DFT results

- Nb2WMoSe8 in Imm2, -4.5% biaxial strain in the (010) plane: PBE+D3(BJ) unit-cell edge length a 3.199 angstrom, length of lattice vector b 25.74 angstrom, unit cell dimension c 5.540 angstrom, ρ 7.991 g/cc, average nearest-neighbor distance 2.537 angstrom, d_min(Nb–first shell) 2.558 angstrom
- Ca₃Fe₂MnO₈ in P2₁: PBE+U unit-cell edge length a 5.528 angstrom, length of lattice vector b 5.454 angstrom, unit cell dimension c 11.18 angstrom, conventional-cell β 90.20 °